DFT results

DFT (PBEsol) gives the (101) symmetric tilt grain boundary about the [010] axis in θ-CuAl2, with Ag replacing Al (areal solute density 1.08 atoms/nm²) (remark: not checked against measurements; a lower structure of the clean boundary exists) a segregation energy from the same sort of site in bulk CuAl2 (negative if bound) (most stable site) of -0.22 eV.